DFT results

Within PBEsol+SOC, Nb3MnFe2 (P4/mmm) (remark: doubtful) is found to have a density of states within about 0.2 eV of the Fermi energy of 0.731 states/eV per atom and a maximum local spin moment of 1.130 μB.
Within r2SCAN, hexagonal VSi2 (-2% axial strain in the [0001] direction) is found to have a density of states within about 0.2 eV of the Fermi energy of 0.504 states/eV per atom, an E_strain of 7.477 meV/atom and a tension-positive uniaxial stress of -9.841 GPa.
Within r2SCAN, Ti2TaCo (Ama2) (on the lattice of Ti2TaIr) is found to have a density of states within about 0.2 eV of the Fermi energy of 1.163 states/eV per atom.
Within PBEsol, YIrAl6 (No. 123) is found to have a density of states within about 0.2 eV of the Fermi energy of 0.353 states/eV per atom.